Calculated properties

## NbWRu6Si4 (space group I4/mmm, #139), +1% uniaxial strain along [001]
WC results
D(E) averaged from about 0.4 eV below to about 0.4 eV above E_F: 0.529 states/eV per atom

## SnGeSiO6 (space group P312, #149)
r2SCAN results
lowest Γ-point phonon frequency excluding acoustic modes (imaginary reported as negative): 217.2 cm^-1

## CoSnCl2F4 (space group P-1)
PBEsol results
density: 3.829 g/cm3
mean nearest-neighbour distance: 2.101 Å
average distance between F and its 2 nearest neighbours: 2.021 Å
average distance between Cl and its 2 nearest neighbours: 2.374 Å

## Sn3S2Se4 (space group Cm, #8), +1.5% biaxial strain in the (001) plane
PBEsol+D3(BJ) results
theoretical electronic band gap: 0.69 eV

## Cd2Hg2STe3 (space group Pmm2)
Stillinger-Weber (force field) results
atomic volume: 31.4 A^3/atom

## KAuF6 (space group R-3, #148)
BEEF-vdW results
θ_D from elastic constants: 192.1 K

## PbCdSnSe3 (space group P3m1), on the lattice of PbCdSnS3
r²SCAN+SOC results
D(E) averaged from about 0.2 eV below to about 0.2 eV above E_F: 0.018 states/eV per atom

## LaPdZnGa2 (space group I-4m2, #119)
PBEsol results
bulk modulus K: 96 GPa